Calculated properties

Within LAK on r2SCAN geometries, a Zn atom (bonded to 4 O; 3.53 Å from the defect) at interstitial H (charge -1; as H on metal; nearest metals Ga at 1.5 Å, Zn at 2.6 Å, Ga at 3.0 Å, Ga at 3.0 Å and Ga at 3.1 Å) in a-In–Ga–Zn–O with cation ratio In:Ga:Zn = 1:3:2 (remark: such values missed their lab check; a learned potential made the glass; usually not the lowest form at this charge) is found to have a ⁶⁷Zn NMR quadrupolar coupling parameter C_Q of 22.2 MHz.
the gas-phase dissociative electron attachment e⁻ + CH2=CMeCOOMe → CH3C(CH2)CO2 + CH3⁻ (parent molecule: methyl methacrylate) was studied in PBE0-D3(BJ)//ωB97X-D3(BJ) (remark: not checked against measurements), where its thermodynamic threshold (T = 0 K) equals 3.59 eV.
Zr(NEtMe)4 adsorbed on α-cristobalite SiO2(101) with 4.9 single silanols per nm² (coverage 0.61 per nm², reacted: ZrC12H34N4 (with H2 from the surface, on O)) was studied in ωB97M-V//r2SCAN+rVV10 (remark: the same calculation in r2SCAN+rVV10 missed its lab check; other products may be lower), where its reaction energy for chemisorption from the gas, with reaction at the surface (negative = exothermic) equals -3.05 eV.
Within r2SCAN + a Boltzmann size-effect model, rocksalt tin monophosphide ((001) single crystal, in-plane transport perpendicular to [110], fully diffuse surface scattering (p = 0)) (remark: not checked against measurements; its bulk resistivity comes from a calculation that missed its lab check) is found to have a resistivity at 295 K for a film thickness of 5 nm of 13.7 micro-ohm cm, a resistivity at 295 K for a film thickness of 10 nm of 11.5 micro-ohm cm and a resistivity at 295 K for a film thickness of 20 nm of 10.3 micro-ohm cm.
Within harmonic transition-state theory on rev-vdW-DF2, the reaction Ru(CH3C(O)CC(CH3)O)(acac)* → Ru(acac)* + CH3C(O)CC(CH3)O* on Ru/Si-terminated CsCl-type RuSi(110) (acac: acetylacetonate) (remark: this method missed its lab check on barriers; the saddle has no imaginary mode on a rigid slab) is found to have a log10(k$_f$/s⁻¹) at 200 °C of 2.5, a log10(k$_f$/s⁻¹) at 300 °C of 4.5, a log10(k$_f$/s⁻¹) at 400 °C of 5.9 and a log10 of the backward rate constant in site⁻¹ s⁻¹ at 300 °C and unit coverages of 3.5.
An O atom (bonded to 2 In and 1 Ga; 3.57 Å from the defect) at an O vacancy (charge 0; the missing O was bonded to 2 In and 1 Ga; nearest metals Ga at 1.7 Å, In at 1.9 Å, In at 2.7 Å, In at 3.5 Å and In at 3.6 Å) in amorphous InGaZnO4 was studied in DFT-r2SCAN (remark: such values missed their lab check; a learned potential made the glass), where its NQCC C_Q for ¹⁷O equals 5.36 MHz and its η$_Q$ equals 0.28.
A surface Co atom (bonded to 9 Co, and to Cl of the adsorbate; 0.1 Å above the adsorbate-free surface's top heavy atom; one of 7 alike) beside the adsorbed product of the step MoCl4* → MoCl3* + Cl* (earlier: MoCl5 dissociates at its bond to Cl) on adsorbate-free Co(0001) (coverage 1.19 × 10¹⁴ cm⁻²) was studied in r2SCAN on r2SCAN+rVV10 geometries (remark: the product may have lower forms), where its ground-state QTAIM charge of Co equals 0.13 e, its Bader charge on Co in the core-hole state, including the charge of the hole equals 0.01 e, its Co atomic spin moment (ground state) equals 1.85 μ_B, its local spin moment of Co in the presence of the core hole equals 0.52 μ_B and its spread of initial-state Co 2p3/2 binding-energy shifts over like sites (maximum minus minimum) equals 0.06 eV.
An In atom (bonded to 6 O at 2.08 to 2.26 Å) in amorphous In2O3 (defect-free, quenched sample 4) was studied in r2SCAN with semicore states (remark: such values missed their lab check, which had only other elements; a learned potential made the glass), where its C_Q (e²qQ/h) of ¹¹⁵In equals -117 MHz.
Within DFT-r2SCAN, interstitial Ta (Ta$_\text{i}$) diffusion in TiSi$_2$ (titanium disilicide) in No. 70 (c > b > a) (remark: not checked against measurements; a lower, disordered structure isn't counted) is found to have a migration energy along [101] of 1.52 eV, an activation energy for migration in three dimensions of 1.73 eV, a solution energy at the highest saddle point, relative to bulk Ta of 4.28 eV, an energy of the true interstitial relative to the lowest-energy configuration, in which it occupies a host site of 0.39 eV and an interstitial migration energy E$_m$ along a path that never takes a substitutional site of 1.34 eV.
the chromium–hafnium neutral-atom pair in isolation (spin treatment: unrestricted, state: lowest found) was studied in scalar-relativistic r2SCAN, where its ⟨S²⟩ value at R = 1.3 Å equals 0.00, its ⟨S²⟩ value at R = 1.4 Å equals 0.00, its ⟨S²⟩ value at R = 1.5 Å equals 2.01, its ⟨S²⟩ value at R = 1.6 Å equals 2.04, its ⟨S²⟩ value at R = 1.8 Å equals 2.41 and its ⟨S²⟩ value at R = 2 Å equals 6.26.
A C atom (bonded to 3 H and C) of intact adsorbed EtOH on bare m-HfO$_2$(-111) surface (coverage 0.76 × 10¹⁴ cm⁻²) was studied in r2SCAN ΔSCF on r2SCAN+rVV10 geometries (remark: not checked against measurements), where its core-level C 1s binding-energy shift (relative to C bonded to 3 H and C in gaseous EtOH) equals -0.27 eV, its initial-state part of the C 1s shift (relative to C bonded to 3 H and C in gaseous EtOH) equals 0.94 eV and its final-state (screening) part of the C 1s shift (relative to C bonded to 3 H and C in gaseous EtOH) equals -1.21 eV.
an isolated pair of neutral Be and Al atoms (lowest electronic state found, head-on collision, by centre-of-mass energy) was studied in scalar-relativistic r2SCAN (remark: not checked against measurements), where its classical turning point at 1000 eV equals 0.2298 Å and its classical turning point at 3000 eV equals 0.1223 Å.
Within r2SCAN on r2SCAN+rVV10 geometries, a surface Rh atom (bonded to H and 9 Rh, and to Si of the adsorbate; 0.1 Å above the adsorbate-free surface's top heavy atom; one of 3 alike) beside reacted SiH4 (split into SiH (on Rh) and 3 × H (on Rh)) on adsorbate-free Rh(111) (coverage 1.01 × 10¹⁴ cm⁻²) (remark: other products may be lower) is found to have a ground-state QTAIM charge of Rh of -0.33 e and a Bader charge on Rh in the core-hole state, including the charge of the hole of -0.37 e.
Within DFT-PBEsol, P21/c HfO$_2$ with 9.38% of the cations replaced by Zn, charge-balanced by O vacancies at 4.69% site concentration (fully relaxed, single Hf$_{29}$Zn$_3$O$_{61}$ SQS) (remark: not checked against measurements) is found to have an energy referenced to the polar Pca21 structure of -44.2 meV per formula unit.
A Ni$_\text{i}$ center in 2H-tungsten disulphide in No. 194 was studied in DFT-HSE06 (remark: a lower state may be missing; this method missed its lab check on levels), where its emission FWHM at 300 K for electron capture in charge state +1 equals 0.23 eV.
N_O in amorphous In-Ga-Zn-O (In:Ga:Zn = 1:2:1) (charge -1, as a nitride ion, with N bonded to Ga at 1.84 Å, Ga at 1.87 Å, Ga at 1.88 Å, Zn at 2.08 Å) was studied in DFT-r2SCAN (remark: a learned potential made the glass), where its highest harmonic LVM wavenumber of the defect in a rigid host equals 782 cm⁻¹ and its net atomic charge of that N from Bader analysis equals -1.65 e.
Within optB88-vdW//rev-vdW-DF2, the fragmentation of adsorbed SiH$_3$N(CH$_3$)$_2$ into N(CH$_3$)$_2$ and SiH$_3$ adspecies on Si-terminated NiSi$_2$(111) (remark: not checked against measurements) is found to have a reaction energy with each species adsorbed separately of -0.50 eV.
Within RPBE-D3//r2SCAN+rVV10, W(CO)$_6$ on β-Si$_3$N$_4$(0001) with surface coverages of 6.0 OH/nm² and 6.0 NH/nm² (not dissociated, surface concentration 0.67E14 cm-2) (remark: not checked against measurements; the surface is metastable, as it has a lower form) is found to have an adsorption energy E$_{ads}$ (negative = exothermic) of -0.56 eV.
An O atom (bonded to 1 In and 3 Zn; 3.09 Å from the defect) at an O vacancy holding one H (charge +1; as H on metal; the missing O was bonded to 1 In and 3 Zn; nearest metals Zn at 1.7 Å, In at 2.1 Å, Zn at 2.2 Å, Zn at 2.5 Å and Zn at 3.1 Å) in a-In-Zn-O (cation ratio In:Zn = 1:3) was studied in DFT-r2SCAN (remark: such values missed their lab check; a learned potential made the glass), where its NQCC C_Q for ¹⁷O equals 2.24 MHz and its η$_Q$ equals 0.72.
the aqueous oxidation of the Si-Sb bond of SiH2(OH)-SbH2 (a cluster model of antimony-doped silicon) by peracetic acid (stepwise oxidative pathway, 1 M etchant, 3 added explicit waters) was studied in ωB97M-V/C-PCM//B3LYP-D4 (remark: this method missed its lab check; B3LYP-D4 and ωB97M-V disagree, so the saddle may be misplaced), where its Gibbs free energy barrier at 25 °C (largest rise from the reactants or any preceding minimum) equals 101.9 kJ/mol and its log10 of the Eyring rate constant per bond (s⁻¹) at 25 °C and 1 M etchant equals -5.1.
Within rev-vdW-DF2, W monovacancy in a freestanding 2H-phase WSe$_2$ monolayer (remark: not checked against measurements) is found to have a zero-charge defect formation energy, bcc tungsten metal reservoir of 5.16 eV, a defect formation energy in the neutral charge state, W-rich limit of 5.16 eV and a defect formation energy in the neutral charge state, Se-rich limit of 3.68 eV.
Within PBE0-D3(BJ), the gas-phase reaction ZnMe(NMe2) → Zn(NMe2) + Me is found to have a Zn-C internuclear distance to the outgoing ligand in the undissociated reactant of 1.910 Å, a total Wiberg-Mayer bond order to the leaving ligand of 0.64, a relaxed force constant of the breaking bond of 242 N/m, an atoms-in-molecules (AIM) charge on the leaving ligand in the reactant of -0.36 e and an electronic dissociation energy to frozen fragments of 359 kJ/mol.
A Ru$_\text{i}$ center in elemental silicon-I (charge +1, spin 1/2, about D2d symmetry, nucleus: Si with 4 Si at 2.35 to 2.36 Å, 4.53 Å from the atom with the most spin, mean of 4 alike) was studied in r2SCAN on HSE06 geometries, where its atomic spin population (Voronoi partitioning) equals 0.018 electrons.
the surface reaction between MoCl$_4$* and BH$_2$* giving MoCl$_3$* and BH$_2$Cl* on molybdenum (110) was studied in harmonic transition-state theory on RPBE//rev-vdW-DF2 (remark: only an estimate, as no saddle converged), where its log10(k$_f$/s⁻¹) at 200 °C, per site at unit coverages equals 0.8, its log10(k$_f$/s⁻¹) at 300 °C, per site at unit coverages equals 3.0, its log10(k$_f$/s⁻¹) at 400 °C, per site at unit coverages equals 4.5 and its log10 of the backward rate constant in site⁻¹ s⁻¹ at 300 °C and unit coverages equals 11.2.